TaSi2 [P6222], 0.2 at.% excess Ta by r²SCAN + transition-state theory with r²SCAN vibrations (remark: this method missed its lab check on diffusion in compounds; a lower path may exist) -> Arrhenius activation energy of the basal-plane mass-transport diffusion coefficient of Ta (not the tracer coefficient) at 300 °C 2.48 eV, common logarithm of the basal-plane net-transport diffusivity (not the tracer value) of tantalum in cm²/s at 100 °C -37.8, common logarithm of the basal-plane net-transport diffusivity (not the tracer value) of tantalum in cm²/s at 300 °C -26.1, common logarithm of the basal-plane net-transport diffusivity (not the tracer value) of tantalum in cm²/s at 400 °C -22.8, frequency factor D$_0$ for net tantalum transport perpendicular to the c axis (not tracer diffusion) 6e-05 cm²/s, activation volume for Ta diffusion perpendicular to the c axis, net transport rather than tracer 0.24 atomic volumes
Ta$_2$Si [I4/mcm], 0.2 at.% excess Si by r²SCAN + transition-state theory with r²SCAN vibrations (remark: this method missed its lab check on diffusion in compounds; a lower path may exist) -> Arrhenius activation energy of the basal-plane mass-transport diffusion coefficient of Ta (not the tracer coefficient) at 300 °C 4.90 eV, common logarithm of the basal-plane net-transport diffusivity (not the tracer value) of tantalum in cm²/s at 100 °C -68.7, common logarithm of the basal-plane net-transport diffusivity (not the tracer value) of tantalum in cm²/s at 300 °C -45.6, common logarithm of the basal-plane net-transport diffusivity (not the tracer value) of tantalum in cm²/s at 400 °C -39.2, frequency factor D$_0$ for net tantalum transport perpendicular to the c axis (not tracer diffusion) 0.003 cm²/s, activation volume for Ta diffusion perpendicular to the c axis, net transport rather than tracer 1.00 atomic volumes
Al$_3$Ta [I4/mmm], 0.2 at.% excess Ta, D022 structure by r²SCAN + transition-state theory with r²SCAN vibrations (remark: this method missed its lab check on diffusion in compounds; a lower path may exist) -> Arrhenius activation energy of the basal-plane mass-transport diffusion coefficient of Ta (not the tracer coefficient) at 300 °C 2.56 eV, common logarithm of the basal-plane net-transport diffusivity (not the tracer value) of tantalum in cm²/s at 100 °C -39.1, common logarithm of the basal-plane net-transport diffusivity (not the tracer value) of tantalum in cm²/s at 300 °C -27.0, common logarithm of the basal-plane net-transport diffusivity (not the tracer value) of tantalum in cm²/s at 400 °C -23.6, frequency factor D$_0$ for net tantalum transport perpendicular to the c axis (not tracer diffusion) 4e-05 cm²/s, activation volume for Ta diffusion perpendicular to the c axis, net transport rather than tracer 0.81 atomic volumes